Computed values

Crystal & Symmetry & Case & Method & Remark & Average electron effective mass [mₑ] & experimental value \\
\hline
YAlN2 & P3m1 & - & DFT (PBE) & - & 0.24 & - \\
orthorhombic GaVO$_{4}$ (gallium vanadate) & Cmmm, No. 65 & - & r2SCAN meta-GGA & - & 0.82 & - \\
orthorhombic Ge$_{4}$Si & Imma, No. 74 & - & DFT (PBEsol) & doubtful: the gap is so narrow that the bands may be inverted & 0.14 & - \\
Mo2S3Se & - & sheet, -1.5% uniaxial strain along a shortest lattice vector & GFN1-xTB (tight binding) & - & 0.56 & - \\
tetragonal lead gallium niobium oxide (Pb$_{2}$GaNbO$_{6}$) & P4/mmm, No. 123 & +1% equibiaxial strain in (100), other strain components zero & DFT (PBEsol) & doubtful & 0.41 & - \\
S$_{3}$Br & - & freestanding sheet & DFT (PBE) & doubtful: the gap is so narrow that the bands may be inverted & 3.80 & - \\
cubic magnesium zinc scandium oxide (MgZnSc$_{4}$O$_{8}$) & F$\bar{4}$3m, No. 216 & +1.2% [001] uniaxial strain & r2SCAN meta-GGA & - & 0.61 & - \\
tetragonal GaPO$_{4}$ (gallium phosphate) & I$\bar{4}$, No. 82 & - & rSCAN & - & 0.55 & - \\
orthorhombic Hf$_{3}$N$_{2}$O$_{3}$ & Cmcm, No. 63 & -2.25% [100] uniaxial strain & r2SCAN meta-GGA & - & 0.93 & - \\
Li2VNbO6 & P4/m & on the lattice of Li2TaNbO6 & DFT (PBE) & doubtful & 0.45 & - \\
cubic KI (potassium iodide) & Fm$\bar{3}$m, No. 225 & - & r2SCAN+D3(BJ) & - & 0.34 & electron mass = 0.536 m_e (polaron mass, low temperature, cyclotron resonance) \\
orthorhombic Pb$_{2}$SSe & Pmm2, No. 25 & - & DFT (PBE) & - & 0.13 & - \\